Q: What does DD-PBE0 on HSE06 geometries give for a Ga–Ga defect pair (GaAs–GaAs) in gallium arsenide (GaAs) (charge +1, spin 1/2, about Cs symmetry, nucleus: As with 4 Ga at 2.45 to 2.47 Å, 3.39 Å from the atom with the most spin, mean of 2 alike) (remark: the ground state is unsure)?
A: The ⁷⁵As nuclear quadrupole coupling constant is 45.7 MHz and the ∫(ρ↑ − ρ↓) dV over the atom's Voronoi cell is 0.056 electrons.